{"formula": "MgV2O4", "sg": "P1", "xc": "r²SCAN+U", "distance to the next valence band of its spin [eV]": 0.01}
{"formula": "Ag4SbTe2", "sg": "C2", "xc": "r²SCAN+rVV10", "energy of formation [eV/atom]": 0.05}
{"formula": "Ni7IrZn4", "sg": "P-1", "xc": "r2SCAN meta-GGA", "volume [Å³/atom]": 11.5}
{"formula": "Pt2Te3S", "sg": "C2/m", "xc": "r²SCAN+rVV10", "colour CIELAB (L*)": 75, "colour CIELAB (a*)": -1, "colour CIELAB (b*)": 0.00, "colour CIELAB (C*)": 1}
{"formula": "BaMgGaSn2", "sg": "I-4m2", "xc": "r2SCAN meta-GGA", "shear modulus [GPa]": 11.3, "Young's modulus [GPa]": 31.0, "Poisson ratio": 0.37, "density [g/cm³]": 5.44, "hydrostatic bulk modulus [GPa]": 40.5, "universal anisotropy index": 0.54}
{"formula": "CaCrNiAs2", "sg": "I-4m2", "xc": "r2SCAN meta-GGA", "remark": "metallic, and in good metals electrons carry most of the heat", "bulk over shear modulus": 2.90, "longitudinal sound speed [km/s]": 4.31, "transverse sound speed [km/s]": 2.10, "mean sound speed [km/s]": 2.35, "Debye temperature [K]": 266, "minimum lattice thermal conductivity [W/(m K)]": 0.68}
{"formula": "Ce2ThO6", "sg": "I4/mmm", "xc": "r2SCAN meta-GGA", "energy of formation [eV/atom]": -3.87}
{"formula": "Mn2Pd4Cu3", "sg": "C2/m", "xc": "r2SCAN meta-GGA", "electrons per atom (filled shells, Mn 3d)": 5.5, "band centre from the Fermi level (filled shells, Mn 3d) [eV]": -3.16, "electrons per atom (filled shells, Pd 4d)": 9.4, "band centre from the Fermi level (filled shells, Pd 4d) [eV]": -3.07, "electrons per atom (filled shells, Cu 3d)": 9.8, "band centre from the Fermi level (filled shells, Cu 3d) [eV]": -2.56}
{"formula": "Mg2Ru5GeB2", "sg": "P4/mbm", "xc": "r2SCAN meta-GGA", "states at the Fermi level per eV per atom of its element (Ru 4d)": 1.14, "states at the Fermi level per eV per atom of its element (Ge 4s)": 0.015, "states at the Fermi level per eV per atom of its element (Ge 4p)": 0.20, "states at the Fermi level per eV per atom of its element (B 2p)": 0.17}
{"formula": "Ga2AlCrSe6", "sg": "C2/c", "xc": "r2SCAN meta-GGA", "hole mass (normal to the bc plane) [m_e]": 0.37, "hole mass (along b) [m_e]": 1.8, "hole mass (along c) [m_e]": 3.4}
{"formula": "C10H14O4Pd", "sg": "P21/c", "xc": "r²SCAN+rVV10 shifted to the HSE06 gap", "onset of direct absorption at 1 per μm [eV]": 4.19, "calculated onset above band gap [eV]": 0.36, "onset of direct absorption at 10 per μm [eV]": 4.34, "direct absorption at 589 nm [per μm]": 0.00, "efficiency of an ideal solar cell 0.5 μm thick by direct absorption [%]": 0.0}
{"formula": "Ba3CaS4", "sg": "P4/mmm", "xc": "r²SCAN+rVV10", "mean Bader charge (Ba) [e]": 1.45, "mean Bader charge (Ca) [e]": 1.57, "mean Bader charge (S) [e]": -1.48}
{"formula": "LiBa2CuAs2", "sg": "P-6m2", "xc": "r²SCAN+rVV10 shifted to the HSE06 gap", "calculated onset above band gap [eV]": 0.32, "onset of direct absorption at 10 per μm [eV]": 1.94, "direct absorption at 589 nm [per μm]": 19, "efficiency of an ideal solar cell 0.5 μm thick by direct absorption [%]": 25.3}
{"formula": "Na2CeCl6", "sg": "R-3", "xc": "r²SCAN+rVV10", "electron density of states mass [m_e]": 45, "effective density of conduction states at 300 K [per cm³]": 7.5e+21, "distance to the next conduction band [eV]": 0.17, "hole mass [m_e]": 5.7, "hole density of states mass [m_e]": 14, "effective density of valence states at 300 K [per cm³]": 1.3e+21}
{"formula": "C10H10Li2O8S2", "sg": "P21/c", "xc": "r²SCAN+rVV10", "electron density of states mass [m_e]": 5.2, "effective density of conduction states at 300 K [per cm³]": 3e+20, "distance to the next conduction band [eV]": 0.00, "hole mass [m_e]": 3.5, "hole density of states mass [m_e]": 4.0, "effective density of valence states at 300 K [per cm³]": 2e+20}
{"formula": "Zr2Ni4GaAl", "sg": "P-3m1", "xc": "r2SCAN meta-GGA", "unscreened plasma energy of free electrons [eV]": 4.44, "least unscreened plasma energy over polarisations [eV]": 3.70, "lowest plasmon [eV]": 15.11, "sunlight absorbed by an opaque piece [%]": 48, "daylight through a 10 nm film [%]": 27, "width of hyperbolic range [eV]": 0.00}
{"formula": "Sr2Pd3CuSi4", "sg": "P-4m2", "xc": "r2SCAN meta-GGA", "shear modulus [GPa]": 42.8, "Young's modulus [GPa]": 112, "Poisson ratio": 0.31, "density [g/cm³]": 6.09, "hydrostatic bulk modulus [GPa]": 98.8, "universal anisotropy index": 0.60}
{"formula": "RbHI", "sg": "C2/m", "xc": "r²SCAN+rVV10", "energy of formation [eV/atom]": -1.10}
{"formula": "Ti6CoSe2", "sg": "P-62m", "xc": "r2SCAN meta-GGA", "mean Bader basin volume (Ti) [Å³]": 12.2, "mean Bader basin volume (Co) [Å³]": 20.4, "mean Bader basin volume (Se) [Å³]": 22.5}
{"formula": "Ba4Sn2Bi5", "sg": "P2/m", "xc": "r²SCAN+rVV10", "states at the Fermi level [per eV per atom]": 0.46}
{"formula": "Sr3NiGa3", "sg": "C2/m", "xc": "r2SCAN meta-GGA", "plasma frequency [eV]": 2.76, "rms Fermi velocity [×10⁵ m/s]": 3.59, "resistivity times mean free path [×10⁻¹⁶ Ω m²]": 24.9, "lowest plasma frequency [eV]": 1.40, "highest plasma frequency [eV]": 4.30, "resistivity times mean free path along best axis [×10⁻¹⁶ Ω m²]": 10.9}
{"formula": "Zr5Bi3", "sg": "P63/mcm", "xc": "r2SCAN meta-GGA", "energy of formation [eV/atom]": -0.40}
{"formula": "PbPa2Se6", "sg": "P-31m", "xc": "r²SCAN+rVV10", "nearest neighbours (Pa–Se) [Å]": 2.77, "nearest neighbours (Pb–Se) [Å]": 3.05}
{"formula": "C20H39N5O7", "sg": "P1", "xc": "r²SCAN+rVV10", "hole mass (at 4° from a) [m_e]": 4.8, "hole mass (at 9° from b) [m_e]": 22}